Computed values

We ran GGA-PBEsol on Au₃Cu₄ in Imm2, #44 (biaxially strained by +2% in the (001) plane) and found that its longest distance from Cu to its first shell of neighbours is 2.831 Å.
When Cu₆SbAsS₈ in Pm, #6 (biaxially strained by +1.2% in the (100) plane) is calculated with GGA-PBE, the longest distance from Cu to its first shell of neighbours is 2.352 Å and the strain normal to the (100) plane is -0.704 %.